Simulation summary

[r2SCAN] m-HfO2, technetium incorporated on the hafnium sublattice, net spin 1 μB at charge -4 and 0 μB at charge -5 (remark: one charge is never the lowest (negative U); an unsure charge correction; such energies were too low in their lab check): vertical photoionization energy for electron emission from charge state -5 = 1.19 eV